Calculated properties

| formula | symmetry | method | calculated E_gap [eV] | lab value |
|---|---|---|---|---|
| PdTe₂ | Cmc2₁, No. 36 | r2SCAN+rVV10 | 0.00 | PdTe2 (C6, P-3m1): band gap = 0 eV (a metal, no gap) |